First-principles data

Task: estimate the r2SCAN+rVV10 result for a bilayer of α-In2Se3-type Al2Te3 (fourfold side down) with its upper layer shifted 1/6 of the cell's long diagonal from AbBcA AbBcA stacking (sites lettered from the bottom, anions in capitals, AbBcA BcCaB is at 1/3) (remark: not checked against measurements; rough, as the gap is nearly or fully closed).
Answer: energy relative to AbBcA BcCaB stacking 50.91 meV per unit cell, interlayer spacing between the facing atomic planes 3.913 Å and electrostatic potential step (vacuum above minus below) -2509.9 mV

Task: estimate the DFT-LDA result for a bilayer of α-In2Se3-type Ga2Te3 (fourfold side down) in AbBcA AbBcA stacking (registry given bottom first, anions in caps) (remark: not checked against measurements; rough, as the gap is nearly or fully closed; a layer's own planes slip at some shifts, so it may keep its form only by symmetry).
Answer: energy relative to AbBcA BcCaB stacking 129.65 meV per unit cell, interlayer spacing between the facing atomic planes 4.061 Å and electrostatic potential step (vacuum above minus below) -869.7 mV